Simulation summary

According to HSE06-D3(BJ)//r²SCAN+rVV10 with a CCSD(T) cluster correction, the etch step (*O)SiF3 + ClF3(g) → *OClF2 + SiF4(g) (ClF3 breaking the last Si-O back bond; once the site has reacted with 2 HF) on α-cristobalite SiO₂(101) surface with a coverage of 4.9 F/nm² (1.63 nm² cell) (remark: r2SCAN+rVV10 missed its lab check on barriers; a higher saddle may lie on the way; a lower path may exist; other bonds change too; the saddle may be that of another motion) has an activation barrier (from the adsorbed state) of 1.21 eV, a transition-state energy (relative to the separated reactants) of 0.82 eV, a reverse barrier (from the adsorbed products) of 1.19 eV and an overall barrier (largest rise from any state to a later one, desorption included) of 1.21 eV.